Computed values

When monoclinic Ba2Ga2Al2Se7S (Cm, #8) is calculated with PBEsol, the formation energy is -1.21 eV per atom.